| Formula | Symmetry | Case | Method | Remark | Result |
|---|---|---|---|---|---|
| interstitial O atom in the subsurface layers of the Al/Ru-terminated RuAl(110) slab | - | the most weakly bound atom of an adsorbed layer of 5.3 O atoms/nm² (4 per cell), with the others left on the surface, most stable site up to 2.15 Å deep | rev-vdW-DF2 | - | vibrational frequency of O in the fixed host (lowest of three modes) 260 cm⁻¹; vibrational frequency of O in the fixed host (middle of three modes) 352 cm⁻¹; vibrational frequency of O in the fixed host (highest of three modes) 522 cm⁻¹ |
| H2O2* → OOH* + H* on acac-precovered Rh(111) (1.9 acac/nm²) | - | 1.57 nm² cell, acac: acetylacetonate | harmonic transition-state theory on optB88-vdW//rev-vdW-DF2 | the same calculation in rev-vdW-DF2 missed its lab check on clean surfaces' barriers; an adsorbed state may be short-lived; only an estimate, as no saddle converged; may be too fast, as any rise to the separated fragments isn't counted; a reactant or product has no intact minimum; further bonds break past the saddle | log10 of the forward rate constant in s⁻¹ (200 °C) 8.7; log10 of the forward rate constant in s⁻¹ (300 °C) 9.5; log10 of the forward rate constant in s⁻¹ (400 °C) 10.0 |
| reaction MoCp2Cl2* → MoCp2Cl* + Cl* on Mo(110) precovered with 9.1 NH per nm² | - | 1.75 nm² cell | harmonic transition-state theory on r2SCAN+rVV10//rev-vdW-DF2 | the same calculation in rev-vdW-DF2 missed its lab check on clean surfaces' barriers; the layer rearranges into a higher form than its reference, and a lower one may exist; an adsorbed state may be short-lived; the layer has a lower arrangement that the search missed; may be too fast, as any rise to the separated fragments isn't counted | log10 of the forward rate constant in s⁻¹ (200 °C) 12.5; log10 of the forward rate constant in s⁻¹ (300 °C) 12.6; log10 of the forward rate constant in s⁻¹ (400 °C) 12.7 |
| amorphous In-Ga-Zn oxide (In:Ga:Zn = 3:1:2) | - | In atom (with a share of the trapped electrons; neighbours O at 2.06, 2.15 and 2.16 Å; nearest metal In at 2.87 Å; 1.28 Å from the defect) at an O vacancy with one H 4.0 Å away (charge -1; as H on metal; the missing O was bonded to 2 In and 2 Zn; the metals nearest to the vacant site are In at 1.3 Å, In at 1.7 Å, In at 2.8 Å, Zn at 3.8 Å and Ga at 3.8 Å) | HSE06 ΔSCF on r2SCAN geometries | not checked against measurements; a learned potential made the glass; metals trap two of the electrons, and in HSE06 such forms are almost never as stable as charge +1; without the cell's charged background, about 0.2 eV higher per unit of positive charge | core-level In 3d binding-energy shift (relative to its element's mean in the defect-free film) -0.53 eV |
| initially bare Ge(100), with buckled dimers (p(2×2)), then modified (added HF: 0.8 per nm²) | - | recoil ejection of F from the surface, kick along the outward normal to the F atom, which has 1 F-Ge bond to the surface and is outermost, 1.28 nm² cell at 0 K | r2SCAN molecular dynamics | this method missed its lab check on differences between elements' cohesive energies; the fragment may still share charge with the slab where its flight was stopped | threshold recoil energy 5.13 eV; ratio of the threshold recoil energy to the frozen-atom removal energy 1.05 |
| TiSi2O6 in the amorphous state | - | one NO molecule, at one cell's bottleneck, in a ring of 7 Si and 7 O atoms, centred 1.76 Å from the nearest atom of the undisturbed glass, closest contact N to O 2.48 Å | rev-vdW-DF2 on r2SCAN+rVV10 geometries | not checked against measurements; a learned potential made the glass; the search can miss sites where the gas takes an electron or reacts | barrier to permeation (highest point of the easiest path through the glass, relative to the free gas) 0.81 eV; barrier to diffusion (highest point of the easiest path through the glass, relative to the lowest site) 1.32 eV |
| (10-10) surface of AlN with one OH group bonded to each outermost aluminum and one hydrogen atom to each outermost nitrogen | - | band of the N-H stretch of hydrogen-bonded NH bonded to three Al (one mode per cell) at the reacting site after the step O-H* + HfCl4 → O-HfCl3* + HCl, 0.9 nm² cell | r2SCAN+rVV10 | the product may have lower forms | harmonic wavenumber 3279 cm-1; harmonic wavenumber with D in place of H 2394 cm-1 |
| nonpolar orthorhombic Pbcn HfO2 co-doped with 6.25% La on the cation sublattice and 3.12% H on the anion sublattice | - | stress-free, one quasi-random Hf30La2O62H2 cell | r2SCAN | not checked against measurements | energy relative to the polar Pca21 phase 24.7 meV per formula unit |
| 4H-SiC | - | Cl_C-N_C complex, in its lowest form at each charge | HSE06 | not checked against measurements | relaxation volume (charge 0) 13.3 Å³; slope of the formation energy with tensile biaxial strain in the (001) plane (charge 0) -376 meV/%; slope of the formation energy with tensile strain under uniaxial stress along [100] (charge 0, minimum over orientations) -259 meV/%; slope of the formation energy with tensile strain under uniaxial stress along [100] (charge 0, maximum over orientations) -84 meV/% |
| a-Al2O3 on a-SiO2 | - | O vacancy (charge +2; 5.2 Å into the amorphous Al2O3 from the interface; nearest its centre are O at 1.8 Å, Al at 2.0 Å and O at 2.1 Å) in a stack | PBEsol on HSE06 geometries | atoms' shifts narrowly missed their lab check; one small model of the interface; includes a wider rearrangement of the stack | initial-state O 1s binding-energy shift caused by the defect (one atom 2.6 Å from the defect's centre, the higher in value of 2 sorts there) 1.31 eV; initial-state O 1s binding-energy shift caused by the defect (mean over 2 atoms 2.7 Å from the defect's centre) 1.04 eV; initial-state O 1s binding-energy shift caused by the defect (one atom 3.0 Å from the defect's centre, the lower in value of 2 sorts there) 0.53 eV; initial-state O 1s binding-energy shift caused by the defect (one atom 3.0 Å from the defect's centre, the higher in value of 2 sorts there) 1.07 eV; initial-state Al 2p binding-energy shift caused by the defect (one atom 3.0 Å from the defect's centre, the lower in value of 2 sorts there) 0.38 eV; initial-state Al 2p binding-energy shift caused by the defect (one atom 3.0 Å from the defect's centre, the higher in value of 2 sorts there) 1.33 eV |
| cubic Y2O3 | Ia-3, cubic | Ge_Y-N_O complex, charge -1, spin 1/2, on the Y site with 6 O at a mean 2.28 Å, about C1 symmetry, nucleus: Y with 5 O at 2.24 to 2.35 Å and 1 N at 2.30 Å, 3.64 Å from the atom with the most spin | HSE06 | this charge is never the stable one; the isotropic part lacks core polarization | isotropic ⁸⁹Y hyperfine coupling a -15.0 MHz; axial ⁸⁹Y hyperfine coupling b (A∥ = a + 2b) -1.06 MHz |
| Mo3Si | Pm-3n, cubic | In_Mo defect, rich limits set by the pure elements or spontaneous vacancies, ignoring other compounds | PBEsol on r2SCAN geometries | not checked against measurements | solution energy (Mo-rich, In from bulk In) 3.27 eV; solution energy (Si-rich, In from bulk In) 2.78 eV |
| TiSi2(001) (Strukturbericht C54, clean surface) | - | Mo atom (in Cl2MoO; bonded to O and 2 Cl, and to 2 Si and 2 Ti of the surface) of reacted MoOCl4 (split into Cl2Mo (on Si and Ti), O (on Si and Ti) and 2 × Cl (on Ti)), coverage 0.64 per nm² | RPBE ΔSCF on r2SCAN+rVV10 geometries | its lab check passed, but had no case like this; the thin slab distorts; the surface is metastable, as it has a lower form; its calibration, in a metal, may not carry over; other products may be lower; less sure for a transition metal in a compound | core-level Mo 3d5/2 binding energy (from the Fermi level, calibrated to one measured line) 227.62 eV |
| diamond cubic Si | - | C_Si-Cl_i complex, net spin 1 μB at charge 0 and 0 μB at charge -1, in a metastable form at charge -1 | HISS | one charge would lose its carrier to a band; such barriers missed their lab check, and real ones can be far lower | classical capture barrier from the configuration-coordinate curves (electron capture at charge 0) 0.10 eV; Marcus capture barrier (electron capture at charge 0) 0.10 eV |
| CaMgSi2O6 in the amorphous state | - | one N2 molecule, at one cell's lowest site, centred 2.09 Å from the nearest atom of the undisturbed glass, closest contact N to O 2.60 Å | r2SCAN on r2SCAN+rVV10 geometries | not checked against measurements; a learned potential made the glass; bonds of the glass change | solution energy (from the free gas, negative if bound) 0.90 eV |
| clean Al(111) | - | ordered monolayer of the alkyne C8H6 (R-C≡CH → RCC* + ½ H2, R = phenyl), 4.15 molecules per nm², 2 per cell | rev-vdW-DF2 | this kind of calculation missed its lab check | monolayer thickness (from the uncoated surface's top atom to the molecules', not counting H) 5.8 Å |
| the aqueous equilibrium [Au(NH2OH)(H2O)]⁺ ⇌ [Au(NH2OH)(OH)] + H⁺ | - | ligand, in any protonation state: hydroxylamine | LC-ωPBE-D3(BJ)/SMD//B3LYP-D4 with no outer waters and a literature proton hydration energy | the same calculation in ωB97M-V/SMD missed its lab check; the method's mean absolute error on like measurements is 4.1 log units | pKa at 25 °C 4.8 |
| H/diamond(111) | - | neutral S atom on C's site, 0.88 nm² cell | r2SCAN+rVV10 | a carrier lies partly on the slab's underside; includes a rearrangement of the surface | Bader charge of the S atom (in the second atomic layer) 0.27 e |
| H loss from adsorbed Co(CH2CHCH2)(CO)3 to give Co(CH2CHCH)(CO)3* and H* on the Co/Si termination of CoSi(100) after preadsorption of 5.1 CH3/nm² | - | 1.56 nm² cell | rev-vdW-DF2 | this method missed its lab check on clean surfaces' barriers | activation barrier from the adsorbed reactant 0.61 eV; energy of the transition state relative to the gas-phase reactant -0.60 eV; energy of the transition state less that on the clean surface, both relative to the gas 0.85 eV |
| HfO2 | Pca21 | Mg on Hf's site next to a vacancy of O, charge -1, spin 1/2, on the O site with 3 Hf at a mean 2.10 Å, about C1 symmetry, nucleus: O with 4 Hf at 2.06 to 2.25 Å, 5.46 Å from the atom with the most spin | HSE06 | the electron may be partly the host's own | principal ¹⁷O hyperfine value (smallest in size) -10.2 MHz; principal ¹⁷O hyperfine value (middle in size) -10.3 MHz; principal ¹⁷O hyperfine value (largest in size) -15.1 MHz; core-polarization part of the isotropic ¹⁷O hyperfine coupling 1.03 MHz |
| gas-phase reaction Ru(cod)(CO)2 + CH4 → RuH(CH3)(cod)(CO)2 | - | cod: 1,5-cyclooctadiene | ωB97M-V//ωB97X-D3(BJ) | this method missed its lab check on activation energies | activation enthalpy at 298 K (from separated reactants, singlet path) 51.4 kJ/mol |
| reaction Si2H6* → 2 SiH3* on Ni/Si-terminated NiSi(111) precovered with 1.9 dmap per nm² | - | 1.54 nm² cell, dmap: 1-dimethylamino-2-propoxide | harmonic transition-state theory on optB88-vdW//rev-vdW-DF2 | the same calculation in rev-vdW-DF2 missed its lab check on clean surfaces' barriers; the layer has a lower arrangement that the search missed | log10 of the backward rate constant in s⁻¹ (300 °C, per site at unit coverages) -5.8; log10 of the reaction probability per collision from the gas (300 °C, if the layer doesn't block it) -6.2 |
| amorphous Zr2Al2O7 | - | one Ne atom, at one cell's lowest site, centred 2.14 Å from the nearest atom of the undisturbed glass, closest contact Ne to O 2.36 Å | rev-vdW-DF2 on r2SCAN+rVV10 geometries | not checked against measurements; a learned potential made the glass | solution energy (from the free gas, negative if bound) 1.15 eV |
| β-Si3N4(10-10) with 4.5 NH2 and 4.5 NH per nm², after adsorbing 6.0 HCl per nm² | - | 1.32 nm² cell | HSE06//r2SCAN+rVV10 | - | shift of the vacuum level from the unmodified surface (against the potential deep in the slab) 1.18 eV |